At the r2SCAN+rVV10 level, the (210) facet of Co4Be3Ge in P4/mmm (NM calculation) shows a surface energy per unit area of 3.24 J m-2.
According to G0W0@r2SCAN, before the exciton, Na2Se2O7 in P-1 has a calculated QP gap Eg (G₀W₀, no e–h interaction) of 6.80 eV.
At the r2SCAN level, Sc2ZnN in P4/nmm shows a bulk modulus B of 113 GPa.
According to r2SCAN, the (100) facet of SnIrO4 in Cmmm has a surface energy per unit area of 1.19 J m-2.
At the r2SCAN level, Cr3Ir7 in Amm2 shows a largest atomic magnetic moment of 2.13 Bohr magnetons, a volume magnetization μ0M of 0.00 T and a spin polarization ratio at the Fermi energy (absolute value) of 0.00 %.
According to r2SCAN, Pd15TiSe32 in P1 (remark: the magnetic order is undecided) has a magnetization M of 0.03 μB/atom.
According to r2SCAN, a neutral strontium vacancy (V_Sr) in Sr7Au3 in P6_3mc (Sr-rich conditions) has an E_f of 1.11 eV.
According to r2SCAN+rVV10, Tb2AuSb4 in P-4m2 has a V/N of 26.1 A^3/atom.
At the r2SCAN level, Mg2Mo3O8 in P63mc shows a modulus of rigidity of 84 GPa and an elastic modulus (E) of 217 GPa.
At the r2SCAN+rVV10 level, berlinite (aluminum phosphate) in P3_121 shows a crystal density of 2.69 g/cm3, a signed distance to the hull of all other phases (positive above) of -66 meV atom⁻¹ and a cohesive energy Ec of 6.00 eV/atom. Experiment gives AlPO4 (P3121) a density of 2.566 g/cm³ (trigonal, 293 K).
According to r2SCAN, KLuZnSe3 in Cmcm has a magnetization M of 0.00 μB/atom.
According to r2SCAN, the (31-1) facet of Th4Ge3N2 in C2/m has a WF of 3.42 eV.
At the r2SCAN level, InNb3O9 in P2_1 shows a bulk modulus B of 92 GPa.
At the r2SCAN level, Gd2PdGe2 in C2/m shows a bulk modulus B of 95 GPa.
According to the study of adsorption in HSE06 (starting from r2SCAN's structures), the (100) facet of HfTiN in Cmmm has a DFT-HSE06 adsorption energy of atomic hydrogen of -1.19 eV, a DFT-HSE06 adsorption energy of atomic nitrogen of -2.23 eV and a difference in adsorption energies (H minus N) at the HSE06 level of 1.04 eV.
According to derived from HSE06, and from the study of self-trapping (r2SCAN, with the carrier's self-interaction removed), with any spin-orbit correction, TiSn2O6 in P4_2/mnm has a calculated conduction band minimum relative to the small hole polaron level, with any spin-orbit correction to Eg of 2.17 eV.
At the r2SCAN+rVV10 level, LaEuMg4 in F-43m shows a magnetization M of 0.00 μB/atom.
At the r2SCAN level, Ba2ThHf6O16 in R-3 shows a formation energy from the elements of -3.69 eV/atom.
At the r2SCANh level, SrMg2P2 in P-3m1 shows a magnetization M of 0.00 μB/atom.
According to r2SCAN, a hydrogen interstitial (H_i) in ordered Hf0.5Zr0.5N in R-3m has an E_bind (single H interstitial) of -1.32 eV, a ΔV on adding one H atom of 3.2 Å^3 and a change in the cell's net magnetic moment due to a single hydrogen interstitial of 0.00 Bohr magnetons.
According to r2SCAN, τ-Ti2Co21B6 has a formation energy from the elements of -0.22 eV/atom.
According to HSE06, Pr2W3O12 in C2/c (remark: 4f levels left out) has a calculated smallest valence-to-conduction band separation at the same k-point of 5.37 eV.
At the r2SCAN+rVV10 level, KMo3Te3 in P6_3/m shows a magnetization M of 0.00 μB/atom.
At the the study of adsorption in BEEF-vdW (on RPBE's structures) level, the (001) facet of Mn2CoPb3 in Cmmm shows a BEEF-vdW ensemble uncertainty in the O adsorption energy of 0.30 eV.